First-principles data

r2SCAN+rVV10 gives LiZnI3 (P-1) a main component Vzz of the EFG tensor at Li of -0.062 ×10²¹ V/m², an asymmetry parameter η of the Li EFG tensor of 0.48, a magnitude of the Li quadrupole coupling constant of 0.060 MHz, a position of the highest-frequency peak in the lithium NQR spectrum of 0.031 MHz, a main component Vzz of the EFG tensor at Zn of -3.83 ×10²¹ V/m² and an asymmetry parameter η of the Zn EFG tensor of 0.54.
DFT-r2SCAN predicts that Rh5ZnGa4 (#123) (remark: metallic, and in good metals electrons carry most of the heat) has a B/G ratio of 2.30, a longitudinal wave speed cL of 5.58 km s⁻¹, a shear-wave speed cs of 2.93 km s⁻¹, a Debye velocity of 3.27 km s⁻¹, a Debye temperature θD of 410 K and a minimum lattice thermal conductivity κ_min of 1.1 W/mK.
r2SCAN+rVV10 gives PtNb8Se20 (#12) a Pt 5d electron count per atom (filled states) of 8.7, a mean energy of the filled platinum 5d states measured from the Fermi level of -3.29 eV, a Nb 4d electron count per atom (filled states) of 4.1, a Se 4p electron count per atom (filled states) of 4.3 and a mean energy of the filled selenium 4p states measured from the Fermi level of -3.35 eV.
DFT-r2SCAN predicts that NiCu6Au5 (Cmmm) has an ε′(633 nm) of -12 and an imaginary part of the dielectric constant at a wavelength of 633 nm of 12.
r2SCAN+U gives nickel niobate (#2) a ΔE_hull of 79 meV/atom and a crystallographic density Dx of 5.06 g/cm^3.
DFT-r2SCAN predicts that the 237Np Mössbauer spectrum of Sr2MgNpS5 (Cmc21) has a neptunium isomer shift referenced to NpAl2 of -3 mm/s.
DFT-r2SCAN gives BiTa7O19 (P-6c2) an O 2p electron count per atom (filled states) of 4.9 and a DOS-weighted average of E − E_VBM over occupied O 2p states of -2.52 eV.
DFT-r2SCAN predicts that Hf2CoSi2 (C2/m) has a ρ × λ (worst axis) of 63.8 ×10⁻¹⁶ Ω m².